Simulation summary

## BSc$_{3}$Sn in Pm$\bar{3}$m, r2SCAN-relaxed structure
HSE06 + Boltzmann transport with a constant mean free path results
remark: not checked against measurements
transverse orbital magnetoresistance Δρ/ρ (averaged over three axes, with field times mean free path at 100 T nm): 8.4 %
transverse orbital magnetoresistance Δρ/ρ (averaged over three axes, with field times mean free path at 1000 T nm): 190 %
longitudinal orbital magnetoresistance Δρ/ρ (averaged over three axes, with field times mean free path at 100 T nm): 4.6 %
longitudinal orbital magnetoresistance Δρ/ρ (averaged over three axes, with field times mean free path at 1000 T nm): 48 %

## ReF$_{3}$ → ReF$_{2}$ + F (gas phase)
PBE0-D3(BJ)//ωB97X-D3(BJ) results
remark: not checked against measurements
bond dissociation energy at 0 K: 4.53 eV

## amorphous Si3N4 with 4.3 NH2 and 4.3 NH per nm², reaction N-H* + Ru(EtCp)2 → N-Ru(EtCp)* + EtCpH (Ru(EtCp)2 = bis(ethylcyclopentadienyl)ruthenium) at a full inhibitor layer of HCOOH (bound by HCOOH + NH2* → CHO2* + NH3; 4.3 per nm²), 1.16 nm² cell, gas at 10 Pa
transition-state theory on ωB97M-V//r²SCAN+rVV10 results
remark: not checked against measurements; its edge-sharing tetrahedra may be unusually reactive; one patch of a glass that a learned potential made; the slab has a lower form; with estimated vibrations
Arrhenius activation energy of the reaction from the adsorbed state (250 °C): 3.42 eV
log10 of the rate constant of the reaction from the adsorbed state in s⁻¹ (250 °C): -20.1
log10 of the reverse rate constant in s⁻¹ (250 °C): 1.3
Arrhenius activation energy of desorption of the gaseous product (250 °C): 1.27 eV
log10 of the rate constant of desorption of the gaseous product in s⁻¹ (250 °C): 6.2
log10 of the reaction probability per collision (250 °C): -27.5

## an O vacancy near the interface of amorphous Al2O3 on amorphous In3GaZn2O8, 2.8 Å into the amorphous In3GaZn2O8 from interface 2, at a site bonded to 1 Ga + 1 In + 1 Zn
r²SCAN results
remark: one site in one model; shallow levels aren't counted; includes a wider rearrangement of the stack; a lower structure may be missing
stable charge across the gap of amorphous In3GaZn2O8: 2 e

## rutile germanium dioxide, Mg atom occupying a Ge lattice site
DD-RSH-CAM results
zero phonon line (electron capture at charge -1): 3.20 eV
relaxation energy (electron capture at charge -1): 1.52 eV
mean phonon energy (electron capture at charge -1): 61 meV
lower bound on the Huang Rhys factor (electron capture at charge -1): 24.9
classical barrier to nonradiative capture (electron capture at charge -1): 0.46 eV
emission peak if radiative (electron capture at charge -1): 1.68 eV

## solid Zr(C14H18Si2)(NEt2)2 (C14H18Si2 has SMILES C[Si]1(C)c2ccc[c-]2[Si](C)(C)c2ccc[c-]21), 4 formula units per primitive cell of the P21/c molecular crystal
r²SCAN+rVV10//rev-vdW-DF2 results
remark: the same calculation in rev-vdW-DF2 missed its lab check on differences between like compounds
static sublimation energy (no vibrations): 149.3 kJ/mol
sublimation enthalpy at 298 K (estimated as the static energy minus 2RT): 144.3 kJ/mol

## the gas-phase dissociative electron attachment e⁻ + TaF4(NHMe) → TaF4 + NHMe⁻
PBE0-D3(BJ)//ωB97X-D3(BJ) results
remark: not checked against measurements
thermochemical threshold energy at 0 K: 3.64 eV

## the aqueous reaction H2O + GeH(GeH3)3 → H2 + Ge(OH)(GeH3)3, undissociated molecules at 1 mol/L in pure water, no explicit solvent
PBE0-D3(BJ)/SMD//B3LYP-D4 results
remark: checked against only a few measurements
Gibbs energy of reaction at 25 °C: 14.6 kJ/mol